DFT results

HSE06 run on vacancy-ordered double perovskite Cs2TeBr6 in Fm-3m, (111) surface, 12.6 Å film finished: mean nearest-neighbor separation = 2.959 angstrom, extent of the slab's atomic coordinates along the surface normal = 9.595 angstrom, minimum atomic pair distance r_min = 2.691 angstrom
r2SCAN run on CaNiRuGe2(100) surface in I-4m2, t_film = 6.0 Å finished: mean nearest-neighbor separation = 2.493 angstrom, extent of the slab's atomic coordinates along the surface normal = 4.299 angstrom, minimum atomic pair distance r_min = 2.297 angstrom
r2SCAN run on MgIn2(10-10) surface in P-62m, t_film = 9.7 Å finished: mean nearest-neighbor separation = 3.026 angstrom, extent of the slab's atomic coordinates along the surface normal = 8.103 angstrom, minimum atomic pair distance r_min = 3.002 angstrom
r²SCAN+D3(BJ) run on V2Se in P4/nmm, ultrathin sheet, layer count 1 finished: mean nearest-neighbor separation = 2.540 angstrom, height difference Δz between the highest and lowest atoms = 6.624 angstrom, lattice parameter a = 3.129 angstrom
r2SCAN run on TaNbN in P21/m, (010) surface, 7.7 Å film finished: mean nearest-neighbor separation = 2.093 angstrom, extent of the slab's atomic coordinates along the surface normal = 6.152 angstrom, minimum atomic pair distance r_min = 2.018 angstrom
PBEsol run on YAuAgIn, thin film exposing the (110) face, ≈10 Å thick, Ag → Pd substitution at the outermost Ag sites finished: mean nearest-neighbor separation = 2.864 angstrom, height difference Δz between the highest and lowest atoms = 7.535 angstrom, minimum distance d_min from a substitution site to any atom in the rest of the slab = 2.764 angstrom
PBEsol run on AgCu2Al4(100) surface in I4mm, t_film = 4.1 Å (remark: doubtful: the cell's symmetry or starting geometry may have kept it from a lower structure) finished: mean nearest-neighbor separation = 2.591 angstrom, extent of the slab's atomic coordinates along the surface normal = 2.843 angstrom
r2SCAN run on TiPd5Cu2(100) surface in I4/mmm, t_film = 9.8 Å finished: mean nearest-neighbor separation = 2.591 angstrom, extent of the slab's atomic coordinates along the surface normal = 8.008 angstrom, minimum atomic pair distance r_min = 2.529 angstrom
r2SCAN run on Rb2CuAuCl2Br4(100) surface in I4/mmm, t_film = 11.1 Å finished: mean nearest-neighbor separation = 2.611 angstrom, extent of the slab's atomic coordinates along the surface normal = 10.95 angstrom, minimum atomic pair distance r_min = 2.134 angstrom
r2SCAN run on Ti4Nb4Rh(100) surface in I4/mmm, t_film = 9.6 Å finished: mean nearest-neighbor separation = 2.689 angstrom, extent of the slab's atomic coordinates along the surface normal = 7.851 angstrom, minimum atomic pair distance r_min = 2.595 angstrom
r2SCAN run on PtNi3(100) surface in I4/mmm, t_film = 9.0 Å finished: mean nearest-neighbor separation = 2.503 angstrom, extent of the slab's atomic coordinates along the surface normal = 7.233 angstrom, minimum atomic pair distance r_min = 2.464 angstrom
PBEsol run on Pd2Ga2Al, thin film exposing the (10-10) face, thickness ≈ 11 Å, indices referred to the ordered cell, Tl substituted for the outermost Ga finished: mean nearest-neighbor separation = 2.517 angstrom, height difference Δz between the highest and lowest atoms = 10.98 angstrom, minimum distance d_min from a substitution site to any atom in the rest of the slab = 2.642 angstrom
PBEsol run on TbAgTe2(001) surface in P-421m, t_film = 9.4 Å (remark: not the ground state) finished: mean nearest-neighbor separation = 2.894 angstrom, extent of the slab's atomic coordinates along the surface normal = 7.577 angstrom, minimum atomic pair distance r_min = 2.869 angstrom
HSE06 run on KScTi2O6(001) surface in C2/c, t_film = 8.8 Å finished: mean nearest-neighbor separation = 1.905 angstrom, extent of the slab's atomic coordinates along the surface normal = 7.248 angstrom, minimum atomic pair distance r_min = 1.751 angstrom
HSE06 run on RaMg2S3(010) surface in Immm, t_film = 10.4 Å finished: mean nearest-neighbor separation = 2.598 angstrom, extent of the slab's atomic coordinates along the surface normal = 8.114 angstrom, minimum atomic pair distance r_min = 2.416 angstrom
HSE06 run on MgZn2Te3(110) surface in C2221, t_film = 11.8 Å finished: mean nearest-neighbor separation = 2.644 angstrom, extent of the slab's atomic coordinates along the surface normal = 10.98 angstrom, minimum atomic pair distance r_min = 2.540 angstrom